hafnium mononitride (HfN) (Fm-3m), He bound to the N vacancy, He coordination: 3 Hf + 3 N | r2SCAN meta-GGA | energy quantum of the softest of the three localised helium vibrations with the host held fixed 52 meV | He vibrational energy ħω (middle of three modes, frozen host lattice) 81 meV | energy of the highest of the three local vibrational modes of He in a frozen host lattice 81 meV